Task: estimate the r²SCAN result for Ag5Au (space group No. 65).
Answer: elastic constant C44 45.4 GPa, elastic constant C55 44.5 GPa and elastic constant C66 41.5 GPa

Task: estimate the r²SCAN+rVV10 result for C26H32N2 (space group No. 2).
Answer: elastic constant C45 -0.8 GPa, elastic constant C46 -0.3 GPa and elastic constant C56 0.2 GPa

Task: estimate the r²SCAN result for Mn2Ti3S8 (space group No. 12).
Answer: elastic constant C44 44.0 GPa, elastic constant C55 23.0 GPa, elastic constant C66 26.8 GPa, elastic constant C15 22.7 GPa, elastic constant C25 2.6 GPa and elastic constant C35 20.0 GPa

Task: estimate the r²SCAN+U result for CaMo2O4 (space group No. 63).
Answer: elastic constant C11 265 GPa, elastic constant C12 142 GPa, elastic constant C13 99.1 GPa, elastic constant C22 248 GPa, elastic constant C23 140 GPa and elastic constant C33 261 GPa

Q: What does r²SCAN give for Ta2V3Ir (space group No. 194)?
A: The elastic constant C11 is 367 GPa, the elastic constant C12 is 174 GPa, the elastic constant C13 is 174 GPa, the elastic constant C33 is 431 GPa and the elastic constant C44 is 104 GPa.

Task: estimate the r²SCAN result for CaAgSi (space group Imm2).
Answer: elastic constant C44 38.8 GPa, elastic constant C55 55.1 GPa and elastic constant C66 33.2 GPa

Task: estimate the r²SCAN result for Ag2RuO4 (space group No. 12).
Answer: elastic constant C44 22.2 GPa, elastic constant C55 59.1 GPa, elastic constant C66 32.9 GPa, elastic constant C15 25.9 GPa, elastic constant C25 17.7 GPa and elastic constant C35 65.4 GPa

Task: estimate the r²SCAN result for Y3Ga (space group No. 71).
Answer: elastic constant C44 29.4 GPa, elastic constant C55 49.6 GPa and elastic constant C66 43.6 GPa

Task: estimate the r²SCAN+U result for FeSc2VO6 (space group No. 1).
Answer: elastic constant C11 309 GPa, elastic constant C12 159 GPa, elastic constant C13 121 GPa, elastic constant C22 269 GPa, elastic constant C23 113 GPa and elastic constant C33 240 GPa

Q: What does r²SCAN give for TiWNi6 (space group No. 187)?
A: The elastic constant C11 is 425 GPa, the elastic constant C12 is 171 GPa, the elastic constant C13 is 138 GPa, the elastic constant C33 is 436 GPa and the elastic constant C44 is 76.5 GPa.

Q: What does r²SCAN give for HfFeSi2 (space group No. 71)?
A: The elastic constant C11 is 321 GPa, the elastic constant C12 is 84.6 GPa, the elastic constant C13 is 41.6 GPa, the elastic constant C22 is 346 GPa, the elastic constant C23 is 92.3 GPa and the elastic constant C33 is 272 GPa.

Task: estimate the r²SCAN+U result for CuTi3Sn2(PO4)6 (space group No. 1).
Answer: elastic constant C11 95.9 GPa, elastic constant C12 8.3 GPa, elastic constant C13 33.8 GPa, elastic constant C22 96.3 GPa, elastic constant C23 39.0 GPa and elastic constant C33 122 GPa

Task: estimate the r²SCAN result for HfZrO4 (space group P21/c).
Answer: elastic constant C46 -48.8 GPa

Q: What does r²SCAN+rVV10 give for Ag2MgSnSe4 (space group I-42m)?
A: The elastic constant C11 is 59.1 GPa, the elastic constant C12 is 48.0 GPa, the elastic constant C13 is 46.7 GPa, the elastic constant C33 is 65.9 GPa, the elastic constant C44 is 15.3 GPa and the elastic constant C66 is 19.9 GPa.

Task: estimate the r²SCAN result for Zr3Pd2Si4 (space group No. 12).
Answer: elastic constant C44 82.2 GPa, elastic constant C55 73.8 GPa, elastic constant C66 96.8 GPa, elastic constant C15 -27.0 GPa, elastic constant C25 -1.8 GPa and elastic constant C35 -7.1 GPa

Task: estimate the r²SCAN result for TaFeRh2 (space group No. 123).
Answer: elastic constant C11 329 GPa, elastic constant C12 181 GPa, elastic constant C13 198 GPa, elastic constant C33 385 GPa, elastic constant C44 135 GPa and elastic constant C66 142 GPa

Q: What does r²SCAN+rVV10 give for MnPtS4 (space group C2/m)?
A: The elastic constant C44 is 41.1 GPa, the elastic constant C55 is 25.2 GPa, the elastic constant C66 is 30.5 GPa, the elastic constant C15 is -12.6 GPa, the elastic constant C25 is -13.2 GPa and the elastic constant C35 is -36.7 GPa.

Q: What does r²SCAN give for Pd6Si (space group No. 63) (remark: elastically unstable)?
A: The elastic constant C11 is 255 GPa, the elastic constant C12 is 134 GPa, the elastic constant C13 is 140 GPa, the elastic constant C22 is 222 GPa, the elastic constant C23 is 187 GPa and the elastic constant C33 is 211 GPa.

Task: estimate the r²SCAN+rVV10 result for Ba2GaBiAs (space group P21/m).
Answer: elastic constant C44 19.3 GPa, elastic constant C55 13.7 GPa, elastic constant C66 13.0 GPa, elastic constant C15 5.2 GPa, elastic constant C25 -2.9 GPa and elastic constant C35 3.3 GPa

Task: estimate the r²SCAN result for Sc2OSe2 (space group Ibam).
Answer: elastic constant C11 140 GPa, elastic constant C12 77.9 GPa, elastic constant C13 57.7 GPa, elastic constant C22 208 GPa, elastic constant C23 57.1 GPa and elastic constant C33 158 GPa

Task: estimate the r²SCAN result for AgZrF6 (space group P-1).
Answer: elastic constant C11 33.9 GPa, elastic constant C12 -4.5 GPa, elastic constant C13 17.8 GPa, elastic constant C22 22.4 GPa, elastic constant C23 14.1 GPa and elastic constant C33 51.2 GPa

Q: What does r²SCAN give for Ba4In3Sn (space group Pmm2)?
A: The elastic constant C44 is 10.7 GPa, the elastic constant C55 is 12.8 GPa and the elastic constant C66 is 21.5 GPa.

Q: What does r²SCAN+U give for MgV4O10·4H2O (space group No. 2)?
A: The elastic constant C24 is 17.0 GPa, the elastic constant C25 is 1.6 GPa, the elastic constant C26 is -6.0 GPa, the elastic constant C34 is 18.4 GPa, the elastic constant C35 is 1.4 GPa and the elastic constant C36 is 0.3 GPa.

Q: What does r²SCAN give for TbCoGa (space group Pnma)?
A: The elastic constant C11 is 120 GPa, the elastic constant C12 is 47.0 GPa, the elastic constant C13 is 57.3 GPa, the elastic constant C22 is 118 GPa, the elastic constant C23 is 82.9 GPa and the elastic constant C33 is 137 GPa.